First-principles data

CHGNet 0.3.0 (machine-learned potential) predicts that hexagonal ZrMoP in P-62m ((0001)-plane biaxial strain: +0.8%) has a V/N of 16.2 A^3/atom. DFT-PBE predicts that hexagonal NaAu5 in P6/mmm has a V/N of 21.1 A^3/atom.